Simulation summary

reaction AlI* → Al* + I* on Al-terminated θ-CuAl2(001) by rev-vdW-DF2 => TS Al···I distance (bond cleavage) 3.58 angstrom, TS imaginary mode frequency with a frozen slab (absolute value) 22 cm^-1, q_Bader(ads) at the TS -0.49 e, ΔE_ZPE‡ for the forward reaction 0.00 eV